Task: estimate the DFT (PBEsol) result for NaBiTi₂O₆ (R3, #146).
Answer: formation energy -2.53 eV/atom

Q: What does DFT (LDA) give for In2SeS (Pmn21)?
A: The formation energy is -0.55 eV/atom.

Q: What does DFT (PBE) give for InGa₂BAs₄ (P3m1, #156)?
A: The formation energy is -0.01 eV/atom.

Q: What does PET-OMat-S (machine-learned potential) give for LaCrAsS (P4/nmm, #129)?
A: The formation energy is -1.00 eV/atom.

Q: What does DFT (PBEsol) give for BaRu₂Sb₂S (P4/mmm, #123)?
A: The formation energy is -0.36 eV/atom.

Task: estimate the PET-OMat-S (machine-learned potential) result for Hf₃TaTi₄Si₈ (Pm, #6).
Answer: formation energy -0.74 eV/atom

Task: estimate the DFT (PBE) result for Li₂BiSbF₁₂ (P1̄, #2).
Answer: formation energy -2.36 eV/atom

Q: What does MACE-MPA-0 (machine-learned potential) give for rock-salt TaN?
A: The formation energy is -0.90 eV/atom.
Experimentally, TaN (hexagonal) has a formation enthalpy of -251 kJ/mol, or -1.3 eV/atom (298 K).

Task: estimate the SCAN result for FeCoPtNi (Pmmm, #47) (remark: doubtful: it includes the strain energy of another functional's geometry).
Answer: formation energy -0.33 eV/atom

Q: What does rVV10 give for NbSi₄C₃Ge₂ (P3m1, #156)?
A: The formation energy is 0.12 eV/atom.

Task: estimate the PET-MAD-S 1.6 (machine-learned potential) result for Cu2AuSn (F-43m).
Answer: formation energy 0.11 eV/atom

Q: What does AM05 give for AlAgSTe (Pmm2, #25)?
A: The formation energy is -0.27 eV/atom.

Task: estimate the DFT (r2SCAN) result for a nanosheet of ZrSnTe₄ (remark: doubtful: it includes the strain energy of another functional's geometry).
Answer: formation energy -0.54 eV/atom

Q: What does RPBE give for Ga7InP8 (P3m1)?
A: The formation energy is -0.37 eV/atom.

Task: estimate the optB88-vdW result for ordered MoS₁.₅Se₀.₅ (R3m, #160) (remark: doubtful: it includes the strain energy of another functional's geometry).
Answer: formation energy -0.93 eV/atom

Task: estimate the DFT (PBE) result for Sn2ZrHfO6 (P4/mmm).
Answer: formation energy -2.33 eV/atom

Task: estimate the DFT (LDA) result for Hg₆SSe₃Te₂ (P3m1, #156).
Answer: formation energy -0.17 eV/atom

Q: What does DFT (PBE) give for Co₂Ni₂SnSi₇ (Fmm2, #42)?
A: The formation energy is -0.32 eV/atom.

Q: What does optB88-vdW give for HgZn₃S₃Se (P3m1, #156)?
A: The formation energy is -0.72 eV/atom.

Task: estimate the PET-OMAD-S (machine-learned potential) result for InB₃N₄ (Imm2, #44) (remark: doubtful: it includes the strain energy of another functional's geometry).
Answer: formation energy -0.15 eV/atom

Task: estimate the DFT (PBE) result for 4H-SiC (P63mc (form 1) before relaxation).
Answer: formation energy -0.27 eV/atom
Measurements on it find a formation enthalpy of -66.6 kJ/mol, or -0.345 eV/atom (4H).

Task: estimate the rev-vdW-DF2 result for GaB₄N₃As₂ (Cm, #8).
Answer: formation energy -0.20 eV/atom

Task: estimate the rev-vdW-DF2 result for ordered WS₀.₅Te₁.₅ (P3̄m1, #164).
Answer: formation energy -0.22 eV/atom

Q: What does DFT (r2SCAN) give for Li₂AgP (P6₃/mmc, #194)?
A: The formation energy is -0.57 eV/atom.

Task: estimate the MACE-MPA-0+D3(BJ) (machine-learned potential) result for Cd2HgZn3Te6 (P3m1).
Answer: formation energy -0.31 eV/atom

Task: estimate the DFT (LDA) result for TiTaCu₆ (Pmm2, #25) (remark: doubtful: it includes the strain energy of another functional's geometry).
Answer: formation energy -0.01 eV/atom

Q: What does DFT (PBEsol) give for ordered W₀.₂₅Mo₀.₇₅N (P6₃mc, #186) (remark: doubtful: it includes the strain energy of another functional's geometry)?
A: The formation energy is -0.58 eV/atom.

Q: What does DFT (PBE) give for Mn₃GaP (Pm3̄m, #221) (remark: not the ground state)?
A: The formation energy is 0.20 eV/atom.

Q: What does PBE+D3(BJ) give for ordered VSe₁.₅Te₀.₅ (P3m1, #156)?
A: The formation energy is -0.59 eV/atom.

Q: What does PBE+U give for K₃NiVO₄ (Cmcm, #63)?
A: The formation energy is -1.65 eV/atom.

Q: What does DFT (LDA) give for HfZrPt6B (P4mm) (remark: doubtful: it includes the strain energy of another functional's geometry)?
A: The formation energy is -0.85 eV/atom.

Q: What does DFT (PBE) give for GePbCSn (R3m, #160)?
A: The formation energy is 0.76 eV/atom.